{"formula": "Hf2CSe", "sg": "P6_3/mmc, #194", "xc": "PBEsol", "smallest principal value of the phonon-limited resistivity tensor at room temperature [μΩ·cm]": 11.45, "electrical resistivity anisotropy ratio (max/min)": 1.63, "phonon-limited electrical resistivity at 77 K from the Ziman formula [μΩ·cm]": 1.64, "relative temperature coefficient of the electron-phonon resistivity, d(ln ρ)/dT, at room temperature [% per K]": 0.41, "Drude scattering time τ at room temperature [fs]": 36.5, "unscreened plasma energy ħω_p calculated with the PBEsol functional [eV]": 3.20}
{"formula": "Ba2BiSb2", "sg": "Immm", "xc": "r2SCAN", "net magnetization [μB per atom]": 0.00}
{"formula": "Ir3Pb7", "sg": "Im-3m", "xc": "r2SCAN", "ΔEf [eV atom⁻¹]": 0.08}
{"formula": "KSnF3 (potassium trifluorostannate(II))", "sg": "Pnma, #62", "xc": "r2SCAN", "density [g/cm3]": 3.82, "energy above the convex hull of competing phases [meV per atom]": 19, "cohesive energy Ec [eV atom⁻¹]": 4.04}
{"formula": "Sr2ScTaO6", "sg": "C2/m, #12", "xc": "r2SCAN", "ΔEf [eV atom⁻¹]": -3.50}
{"formula": "Tl2Hg3SeS3", "sg": "Cc", "xc": "r2SCAN+rVV10", "ΔEf [eV atom⁻¹]": -0.31}
{"formula": "K2AuAs", "sg": "Cmcm", "xc": "HSE06", "net magnetization [μB per atom]": 0.00}
{"formula": "NbS2I2", "sg": "C2/m, #12", "xc": "r2SCAN+D3", "theoretical band gap [eV]": 1.52}
{"formula": "LiCdGaF6", "sg": "P312, #149", "xc": "r2SCAN", "remark": "without LO-TO splitting", "highest optical phonon frequency at Γ [cm⁻¹]": 559}
{"formula": "ZnGa2SiP4", "sg": "I-42m, #121", "xc": "r2SCAN+rVV10", "net magnetization [μB per atom]": 0.00}
{"formula": "Na2HgPb", "sg": "Fm-3m, #225", "xc": "r2SCAN+rVV10", "density [g/cm3]": 7.54, "energy above the convex hull of competing phases [meV per atom]": 92, "cohesive energy Ec [eV atom⁻¹]": 1.68, "electronic density of states at the Fermi level N(EF) [per eV per atom]": 0.51}
{"formula": "NaCa2N", "sg": "P-3m1, #164", "xc": "r2SCAN", "V/N [A^3/atom]": 27.0}